Calculated properties

ZnInAlTe4 in I-4 | mTASK (remark: doubtful) | effective mass of electrons: 0.35 m_0
zinc-blende ZnS in F-43m, -1% uniaxial strain along [001] | PBEsol | E_strained − E_unstrained: 0.395 meV atom⁻¹ | σ (uniaxial, tension positive): -0.572 GPa